r2SCAN run on Mn2SnN3 (1 1 0) (No. 36) finished: surface energy = 1.18 J/m2
RPBE run on Y6N5F (C2/m), (131) surface finished: adsorption energy of whole N2 in RPBE = -0.43 eV
r2SCAN run on Zr4GeN2 (Cmcm), neutral N vacancy, N-rich finished: formation energy = 3.89 eV
r2SCAN run on SrB2C2 (0 0 1) (No. 127) finished: work function = 1.96 eV
r²SCAN+rVV10 run on SnTe (Pnma), neutral Sn vacancy, Sn-rich finished: formation energy = 1.13 eV
r²SCAN+rVV10 run on B2AsP (No. 29) finished: bulk modulus = 158 GPa
r²SCAN+rVV10 run on Ba2RuGe3 (P-62m), (10-10) surface finished: work function = 1.98 eV
r²SCAN+rVV10 run on InAlSb2 (No. 122) finished: volume = 31.7 Å³/atom
r2SCAN run on NiIrSb (11-21) (No. 194), spin-paired calculation (remark: perhaps lowered by a distortion) finished: surface energy = 0.52 J/m2
r²SCAN+rVV10 run on Na2MgSnS4 (No. 10) finished: formation energy = -1.21 eV/atom
r²SCAN+rVV10 run on Ba2MnPt2 (0001) (No. 164) finished: surface energy = 0.31 J/m2
r²SCAN+D4 run on Hg3Bi4 (No. 166) finished: formation energy = 0.03 eV/atom